Simulation summary

Q: What does HSE06 give for CsGaSe2 [Immm] (at 8 GPa)?
A: The calculated VBM–CBM gap is 2.8 eV.